DFT results

Calculations on CsAuBr3 perovskite (I4/mmm) with PBE0 yield a theoretical least direct gap of 2.22 eV and a density of 5.09 g/cm³. When CsAuBr3 (I4/mmm) is measured, the optical gap is 1.6 eV (distorted perovskite, optical reflectivity).

Calculations on HoBiThO2 (I4mm) with PBEsol yield a density of 10.79 g/cm³.